RPBE gives Sn substituting on the W site at the (211) twin interface in C11b-type WSi2 (one impurity atom per 0.85 nm²) (remark: not checked against measurements) a segregation energy from a substitutional site in bulk WSi2 (negative if bound) (most stable site) of -2.31 eV. DFT (r2SCAN) gives Cu substituting for Si at the coincidence interface of tetragonal WSi2(110) with Ta-terminated WC-type TaN(0001) (substituting on the most open Si site, one solute atom per 0.71 nm², matched at 4:9 surface cells, rotated by 0.2°, TaN strained by 3.1% and 2.3%) (remark: not checked against measurements; an idealized interface, with no sites tried inside the TaN) a segregation energy from a substitutional site in bulk WSi2 (negative if bound) of -0.34 eV. DFT (r2SCAN) gives Ru-on-Si substitution at the tetragonal-WSi2(110)/3C-SiC(111) coincidence interface, Si-terminated on the SiC side (solute replacing the most open Si atom, one per 0.71 nm², 4:9 surface-cell coincidence, 0.2° rotation, strain on SiC -1.7% and -2.5%) (remark: not checked against measurements; an idealized interface, with no sites tried inside the SiC) a segregation energy from a substitutional site in bulk WSi2 (negative if bound) of -3.28 eV.